Calculated properties

Mg5CdS6, (010) film, about 11 Å thick ({110} on the underlying cubic axes), with Se for the outermost S by HSE12s → electron affinity 3.44 eV
MgSn2As2 (R-3m), (11-20) surface, 6.1 Å film by HSE06 hybrid DFT (remark: doubtful: this k-mesh is coarse for a metal) → electron affinity 3.67 eV
BaSrNCl (R3m), (11$\bar{2}$0) surface plane, 11.8 Å thick by HSE12s → electron affinity 1.18 eV
CuGe2As3 (Cc), (010) surface, 11.9 Å film by HSEsol → electron affinity 4.69 eV
Pb$_{3}$Se$_{2}$Te (P$\bar{3}$m1), (11$\bar{2}$0) surface plane, 8.8 Å thick by HSE06 hybrid DFT → electron affinity 3.45 eV
Ba2AuN2(010) slab (No. 15), film 4.3 angstroms in thickness by DFT (PBEsol) → electron affinity 1.76 eV
Hg$_{3}$STe$_{2}$ (Imm2), (100) surface plane, 8.9 Å thick by optPBE-vdW → electron affinity 4.73 eV
Li$_{2}$SrSe$_{2}$ (P$\bar{3}$m1), (11$\bar{2}$0) surface plane, 12.9 Å thick by HSE12s → electron affinity 1.79 eV
InGa$_{3}$Se$_{3}$S, neutral $\mathrm{V_{S}}$ center in a sheet, 48 atoms/cell by optB88-vdW → electron affinity 4.65 eV
GaAl4As5 (I-4m2), (100) surface, 8.0 Å film by r2SCAN meta-GGA → electron affinity 4.09 eV
MgHN (Ama2), (110) surface plane, 8.8 Å thick by LAK → electron affinity 2.30 eV
GeS$_{2}$ (Fdd2), (010) surface plane, 9.4 Å thick by DFT (PBEsol) → electron affinity 4.63 eV
Ba$_{2}$YO$_{3}$F (P4/nmm), (100) surface plane, 8.7 Å thick by HSE06 hybrid DFT → electron affinity 0.82 eV
TlIO$_{4}$ (I4$_{1}$/a), (001) surface plane, 12.6 Å thick by DFT-LDA → electron affinity 4.88 eV
TeSe$_{2}$ (C2/m), freestanding sheet, 3-layer stack by rVV10 → electron affinity 4.56 eV
TiSi$_{2}$C$_{3}$ (P3m1), (11$\bar{2}$0) surface plane, 9.4 Å thick by HSE06 hybrid DFT → electron affinity 3.61 eV
PbSnO$_{3}$ (R$\bar{3}$), (11$\bar{2}$0) surface plane, 10.9 Å thick by HSE12s+SOC → electron affinity 3.09 eV
pyrite-type PbO$_{2}$, (001) surface plane, 8.1 Å thick by r²SCAN+rVV10 → electron affinity 7.08 eV
Sn2ZnO3 (Pmmn), sheet, 2 layers by optB86b-vdW → electron affinity 3.10 eV
BaTiF$_{6}$ (R$\bar{3}$m), (11$\bar{2}$0) surface plane, 14.8 Å thick by HSE06 hybrid DFT → electron affinity 3.87 eV
InAl$_{4}$Sb$_{5}$ (I$\bar{4}$m2), (100) surface plane, 4.4 Å thick by MGGAC → electron affinity 3.64 eV
monoclinic Cu$_{2}$SiS$_{3}$, (010) surface plane, 11.0 Å thick by r2SCAN meta-GGA → electron affinity 4.60 eV
MgCdHgTe$_{3}$ (Cm), (010) surface plane, 6.9 Å thick by HSEsol → electron affinity 3.59 eV
LaTaN2O (Pmc21), (110) surface, 9.9 Å film by DFT (PBEsol) → electron affinity 3.89 eV